DFT results

amorphous InGaZnO_x (In/Ga/Zn molar ratio 5/1/6), In atom (bonded to 5 O; 3.72 Å from the defect) at an O vacancy holding one H (charge +1; as H on metal; the missing O was bonded to 3 In and 1 Ga; nearest metals Ga at 1.7 Å, In at 2.4 Å, In at 2.4 Å, In at 2.8 Å and Zn at 3.5 Å)
functional: DFT (r2SCAN)
remark: such values missed their lab check, which had only other elements; a learned potential made the glass
quadrupole coupling C_Q of ¹¹⁵In: -158 MHz
field-gradient asymmetry η: 0.70

amorphous In-Ga oxide (In:Ga = 2:1), In atom (bonded to 6 O; 3.98 Å from the defect) at an O vacancy holding one H (charge -1; as H on metal; the missing O was bonded to 4 In; nearest metals In at 2.1 Å, In at 2.2 Å, In at 2.3 Å, In at 2.4 Å and Ga at 2.7 Å)
functional: HSE06 on r²SCAN geometries
remark: such values missed their lab check, which had only other elements; a learned potential made the glass; it may ionize in a larger cell; metals trap two of the electrons, and in HSE06 such forms are almost never as stable as charge +1
quadrupole coupling C_Q of ¹¹⁵In: -197 MHz

amorphous In-Ga-Zn oxide (In:Ga:Zn = 2:1:3), In atom (bonded to 6 O; 2.82 Å from the defect) at interstitial H (charge -1; as a hydroxyl; nearest metals Zn at 2.3 Å, In at 2.5 Å, Zn at 2.6 Å, In at 2.8 Å and In at 2.8 Å)
functional: HSE06 on r²SCAN geometries
remark: such values missed their lab check, which had only other elements; a learned potential made the glass; it may ionize in a larger cell; metals trap two of the electrons, and in HSE06 such forms are almost never as stable as charge +1
quadrupole coupling C_Q of ¹¹⁵In: 226 MHz

a-In-Ga-O (cation ratio In:Ga = 1:5), In atom (bonded to 5 O; 3.72 Å from the defect) at an O vacancy holding one H (charge +1; as H on metal; the missing O was bonded to 3 Ga; nearest metals Ga at 2.0 Å, Ga at 2.1 Å, Ga at 2.2 Å, In at 3.5 Å and In at 3.7 Å)
functional: HSE06 on r²SCAN geometries
remark: such values missed their lab check, which had only other elements; a learned potential made the glass
quadrupole coupling C_Q of ¹¹⁵In: -307 MHz

a-In-Ga-O (cation ratio In:Ga = 1:1), In atom (bonded to 5 O at 2.09 to 2.18 Å), defect-free, quenched sample 6
functional: r²SCAN with semicore states
remark: such values missed their lab check, which had only other elements; a learned potential made the glass
quadrupole coupling C_Q of ¹¹⁵In: -134 MHz

amorphous InGaZnO_x (In/Ga/Zn molar ratio 1/3/2), In atom (bonded to 6 O; 2.04 Å from the defect) at an O vacancy (charge +2; the missing O was bonded to 1 In, 2 Ga and 1 Zn; nearest metals In at 2.0 Å, Ga at 2.3 Å, Zn at 2.4 Å, Ga at 2.4 Å and In at 2.7 Å)
functional: LAK on r²SCAN geometries
remark: such values missed their lab check, which had only other elements; a learned potential made the glass; includes a lasting rearrangement of the glass
quadrupole coupling C_Q of ¹¹⁵In: 250 MHz

a-In-Zn-O (cation ratio In:Zn = 5:1), In atom (bonded to 6 O; 3.92 Å from the defect) at interstitial H (charge -1; as H on metal; nearest metals In at 1.8 Å, In at 2.1 Å, In at 2.8 Å, In at 3.1 Å and In at 3.2 Å)
functional: LAK on r²SCAN geometries
remark: such values missed their lab check, which had only other elements; a learned potential made the glass; usually not the lowest form at this charge; the sign means little, as η is near 1
quadrupole coupling C_Q of ¹¹⁵In: -205 MHz

amorphous InGaZnO_x (In/Ga/Zn molar ratio 1/4/1), In atom (bonded to 6 O; 4.00 Å from the defect) at an O vacancy holding two H (charge +2; as one H on metal and a hydroxyl; the missing O was bonded to 2 Ga and 1 Zn; nearest metals Ga at 1.8 Å, Ga at 1.9 Å, Zn at 2.6 Å, Ga at 2.9 Å and Ga at 3.7 Å)
functional: DFT (r2SCAN)
remark: such values missed their lab check, which had only other elements; a learned potential made the glass
quadrupole coupling C_Q of ¹¹⁵In: -250 MHz
field-gradient asymmetry η: 0.39

amorphous In-Ga-Zn oxide (In:Ga:Zn = 1:2:1), In atom (bonded to 6 O; 3.07 Å from the defect) at an O vacancy with one H 3.5 Å away (charge -1; as H on metal; the missing O was bonded to 1 In and 2 Ga; the metals nearest to the vacant site are In at 1.5 Å, Ga at 1.7 Å, In at 2.6 Å, Ga at 2.9 Å and Ga at 3.2 Å)
functional: LAK on r²SCAN geometries
remark: such values missed their lab check, which had only other elements; a learned potential made the glass; metals trap two of the electrons, and in HSE06 such forms are almost never as stable as charge +1
quadrupole coupling C_Q of ¹¹⁵In: 216 MHz

a-In-Zn-O (cation ratio In:Zn = 2:1), In atom (bonded to 5 O; to 4 O without the defect; 2.83 Å from the defect) at interstitial H (charge -1; as a hydroxyl; nearest metals In at 2.6 Å, In at 2.8 Å, In at 2.8 Å, In at 2.8 Å and In at 3.2 Å)
functional: HSE06 on r²SCAN geometries
remark: such values missed their lab check, which had only other elements; a learned potential made the glass; it may ionize in a larger cell; metals trap two of the electrons, and in HSE06 such forms are almost never as stable as charge +1; includes a lasting rearrangement of the glass
quadrupole coupling C_Q of ¹¹⁵In: -258 MHz

amorphous In-Ga oxide (In:Ga = 3:1), In atom (bonded to 5 O; to 6 O without the defect; 3.01 Å from the defect) at interstitial H (charge -1; as H on metal; nearest metals In at 1.7 Å, In at 2.0 Å, In at 3.0 Å, In at 3.3 Å and In at 3.4 Å)
functional: LAK on r²SCAN geometries
remark: such values missed their lab check, which had only other elements; a learned potential made the glass; usually not the lowest form at this charge
quadrupole coupling C_Q of ¹¹⁵In: -212 MHz

amorphous InGaZnO_x (In/Ga/Zn molar ratio 3/1/2), In atom (bonded to 5 O and 1 H; to 5 O without the defect; 1.91 Å from the defect) at interstitial H (charge -1; as H on metal; nearest metals Zn at 1.7 Å, In at 1.9 Å, In at 2.2 Å, In at 2.8 Å and In at 3.2 Å)
functional: DFT (r2SCAN)
remark: such values missed their lab check, which had only other elements; a learned potential made the glass; usually not the lowest form at this charge
quadrupole coupling C_Q of ¹¹⁵In: -296 MHz
field-gradient asymmetry η: 0.46

amorphous InGaZnO_x (In/Ga/Zn molar ratio 2/1/2), In atom (bonded to 5 O at 2.08 to 2.57 Å), defect-free, quenched sample 6
functional: LAK on r²SCAN geometries
remark: such values missed their lab check, which had only other elements; a learned potential made the glass; the sign means little, as η is near 1
quadrupole coupling C_Q of ¹¹⁵In: 247 MHz

amorphous InGaZnO_x (In/Ga/Zn molar ratio 4/1/1), In atom (bonded to 6 O; 2.67 Å from the defect) at two interstitial H from a split H2 (charge 0; as one H on metal and a hydroxyl; the metals nearest to either H are In at 1.8 Å, In at 2.6 Å, In at 2.6 Å, In at 2.6 Å and In at 2.7 Å)
functional: LAK on r²SCAN geometries
remark: such values missed their lab check, which had only other elements; a learned potential made the glass
quadrupole coupling C_Q of ¹¹⁵In: -163 MHz

amorphous InGaZnO4 of low density (4.75 g/cm³), In atom (bonded to 5 O; 3.70 Å from the defect) at an O vacancy holding one H (charge -1; as H on metal; the missing O was bonded to 3 In; nearest metals In at 1.7 Å, In at 1.7 Å, In at 2.2 Å, Zn at 3.1 Å and Zn at 3.3 Å)
functional: DFT (r2SCAN)
remark: such values missed their lab check, which had only other elements; a learned potential made the glass; it may ionize in a larger cell; metals trap two of the electrons, and in HSE06 such forms are almost never as stable as charge +1
quadrupole coupling C_Q of ¹¹⁵In: 413 MHz
field-gradient asymmetry η: 0.66

amorphous In2O3, In atom (bonded to 6 O at 2.13 to 2.25 Å), defect-free, quenched sample 6
functional: r²SCAN with semicore states
remark: such values missed their lab check, which had only other elements; a learned potential made the glass
quadrupole coupling C_Q of ¹¹⁵In: -172 MHz

amorphous InGaZnO_x (In/Ga/Zn molar ratio 3/1/1), In atom (bonded to 5 O; 3.51 Å from the defect) at an O vacancy with one H 3.9 Å away (charge +1; as H on metal; the missing O was bonded to 1 In and 3 Zn; the metals nearest to the vacant site are Zn at 2.0 Å, Zn at 2.1 Å, Zn at 2.4 Å, In at 2.5 Å and In at 3.0 Å)
functional: HSE06 on r²SCAN geometries
remark: such values missed their lab check, which had only other elements; a learned potential made the glass; the sign means little, as η is near 1
quadrupole coupling C_Q of ¹¹⁵In: 158 MHz

amorphous InGaZnO_x (In/Ga/Zn molar ratio 1/3/6), In atom (bonded to 6 O; 3.45 Å from the defect) at an O vacancy (charge +2; the missing O was bonded to 1 Ga and 3 Zn; nearest metals Zn at 2.0 Å, Zn at 2.0 Å, Ga at 2.2 Å, Zn at 2.8 Å and Ga at 3.0 Å)
functional: HSE06 on r²SCAN geometries
remark: such values missed their lab check, which had only other elements; a learned potential made the glass; includes a lasting rearrangement of the glass
quadrupole coupling C_Q of ¹¹⁵In: 247 MHz

amorphous InGaZnO_x (In/Ga/Zn molar ratio 5/1/3), In atom (bonded to 5 O at 2.08 to 2.21 Å), defect-free, quenched sample 5
functional: r²SCAN with semicore states
remark: such values missed their lab check, which had only other elements; a learned potential made the glass
quadrupole coupling C_Q of ¹¹⁵In: 281 MHz

amorphous In-Ga-Zn oxide (In:Ga:Zn = 10:1:1), In atom (bonded to 4 O and 1 H; to 5 O without the defect; 2.02 Å from the defect) at an O vacancy holding one H (charge +1; as H on metal; the missing O was bonded to 4 In; nearest metals In at 2.1 Å, In at 2.1 Å, In at 2.5 Å, In at 2.9 Å and Zn at 3.7 Å)
functional: HSE06 on r²SCAN geometries
remark: such values missed their lab check, which had only other elements; a learned potential made the glass
quadrupole coupling C_Q of ¹¹⁵In: 419 MHz

a-In-Ga-O (cation ratio In:Ga = 1:2), In atom (bonded to 5 O; 2.52 Å from the defect) at an O vacancy holding two H (charge +2; as one H on metal and a hydroxyl; the missing O was bonded to 2 In and 1 Ga; nearest metals Ga at 1.9 Å, In at 2.7 Å, Ga at 3.0 Å, Ga at 3.2 Å and In at 3.4 Å)
functional: HSE06 on r²SCAN geometries
remark: such values missed their lab check, which had only other elements; a learned potential made the glass
quadrupole coupling C_Q of ¹¹⁵In: -173 MHz

amorphous InGaZnO_x (In/Ga/Zn molar ratio 2/3/1), In atom (bonded to 5 O; 3.33 Å from the defect) at an O vacancy (charge 0; the missing O was bonded to 1 In and 2 Ga; nearest metals In at 1.3 Å, Ga at 1.8 Å, Ga at 2.4 Å, In at 3.3 Å and Zn at 3.5 Å)
functional: HSE06 on r²SCAN geometries
remark: such values missed their lab check, which had only other elements; a learned potential made the glass; the sign means little, as η is near 1
quadrupole coupling C_Q of ¹¹⁵In: 199 MHz

amorphous InGaZnO_x (In/Ga/Zn molar ratio 3/2/1), In atom (bonded to 5 O and 1 H; to 5 O without the defect; 1.93 Å from the defect) at interstitial H (charge -1; as H on metal; nearest metals In at 1.8 Å, In at 1.9 Å, Ga at 2.9 Å, Ga at 3.0 Å and Ga at 3.1 Å)
functional: DFT (r2SCAN)
remark: such values missed their lab check, which had only other elements; a learned potential made the glass; usually not the lowest form at this charge; includes a lasting rearrangement of the glass
quadrupole coupling C_Q of ¹¹⁵In: 200 MHz
field-gradient asymmetry η: 0.18

amorphous In-Zn oxide (In:Zn = 1:2), In atom (bonded to 5 O; to 6 O without the defect; 3.68 Å from the defect) at interstitial H (charge -1; as H on metal; nearest metals Zn at 1.6 Å, Zn at 1.8 Å, Zn at 2.5 Å, In at 2.9 Å and Zn at 3.3 Å)
functional: DFT (r2SCAN)
remark: such values missed their lab check, which had only other elements; a learned potential made the glass; usually not the lowest form at this charge
quadrupole coupling C_Q of ¹¹⁵In: 275 MHz
field-gradient asymmetry η: 0.74